Computed values

## Hf₂ZrTa₃N₆ (P3m1, No. 156)
WC results
remark: doubtful: it includes the strain energy of another functional's geometry
heat of formation: -1.78 eV per atom

## InTiF₄ (P4̄3m, No. 215), (110) surface plane, 7.2 Å film
r²SCAN results
max. atomic spin moment ms: 0.910 μB

## Ba₂AlSb (Amm2, No. 38), (010) surface plane, 7.9 Å film
GGA-PBE results
work function: 2.98 eV

## rutile GeO2 (P42/mnm), Cl substituting for O, 1 in 16
vdW-DF-cx results
remark: doubtful: it includes the strain energy of another functional's geometry
energy of substitution: 4.12 eV

## α-cristobalite SiO₂ (P4₁2₁2, No. 92), (001) surface plane, 7.1 Å film
GGA-PBE results
conduction band minimum below the vacuum level: 4.62 eV
experiment: SiO2 (amorphous): electron affinity = 0.9 eV (300 K, approximate)

## SiSe₂ (I4̄2d, No. 122), (110) surface plane, 6.0 Å film
AM05 results
conduction band minimum below the vacuum level: 4.24 eV

## CrFe₂, (10-10) film, about 10 Å thick ({211} on the underlying cubic axes), with Mn for the outermost Fe
r²SCAN results
remark: doubtful
N(E) within ~0.2 eV of EF: 0.728 states/eV per atom
near-EF spin polarization: 14.93 %
max. atomic spin moment ms: 3.217 μB

## Ti2Ga (P63/mmc), (10-10) surface, 7.8 Å film
vdW-DF-C09 results
N(E) within ~0.2 eV of EF: 1.568 states/eV per atom